Calculated properties

HSE06 predicts that H_i near the a-Al2O3/bixbyite In2O3(001) interface (depth 2.6 Å in bixbyite In2O3 (from interface 2), 1 O neighbours at q = +1, 1 In neighbours at q = -1) (remark: one site in one model; shallow levels aren't counted) has an equilibrium charge state at any Fermi energy within the band gap of bixbyite-phase In2O3 of 1 e.